Calculated properties

We ran r2SCAN on the coincidence interface of Si-terminated NiSi2(111) with Si-terminated 3C-SiC(111) (matched at 9:13 surface cells, rotated by 13.9°, SiC strained by 2.9% and 2.9%) (remark: an idealized interface) and found that its closest Ni-C contact distance between the two sides of the interface is 3.58 Å, its closest Ni-Si contact distance between the two sides of the interface is 2.62 Å, its closest Si-C contact distance between the two sides of the interface is 3.05 Å and its shortest Si-Si distance across the interface is 2.33 Å.